DFT results

DFT-PBEsol run on CdZn2STe2 (I-4m2), -1.5% uniaxial strain along [001] (remark: without LO-TO splitting) finished: highest optical phonon frequency at Γ = 253 cm⁻¹